With r²SCAN, we obtain for a dilute Ag solute in InZr₂N MAX phase (remark: it replaces In) an enthalpy of solution at saturation of 0.35 eV and a volume change of -0.9 Å³ per solute atom.

With r²SCAN, we obtain for a dilute As solute in Fe₃Zr₂Si (space group No. 194) (remark: it replaces Si) an enthalpy of solution at saturation of 0.69 eV and a volume change of 3.1 Å³ per solute atom.

Calculations on a dilute Ru solute in NbAs (space group No. 109) with r²SCAN (remark: it replaces Nb) yield an enthalpy of solution at saturation of 1.38 eV and a volume change of -3.9 Å³ per solute atom.

Calculations on a dilute La solute in layered perovskite IrSr₂O₄ with r²SCAN (remark: it replaces Sr) yield an enthalpy of solution at saturation of 0.38 eV and a volume change of 2.1 Å³ per solute atom.